When a top Zr atom (originally bonded to 6 O) carrying 1 hfac (the surface has 1 H on its O atoms) on ZrO2(-111) (monoclinic phase, bare surface) (1.33 nm² cell) is calculated with r2SCAN+rVV10, the Bader charge of the Zr atom is 2.73 e, the total Bader charge of the ligands is -0.83 e, the outward displacement of the Zr atom is 0.05 Å, the length of the Zr atom's shortest bond to the surface is 2.07 Å and the number of the Zr atom's remaining bonds to the surface is 6.